First-principles data

Task: estimate the r2SCAN on HSE06 geometries result for nitrogen substituting for oxygen paired with sodium substituting for zinc in wurtzite zinc monoxide (space group P63mc) (charge -1, spin 1/2, about C3v symmetry, nucleus: Na with 3 O at 2.16 to 2.17 Å and 1 N at 2.30 Å, part of the defect, 2.3 Å from the atom with the most spin).
Answer: e²qQ/h for ²³Na 4.31 MHz and spin density integrated over the atom's Voronoi cell 0.034 electrons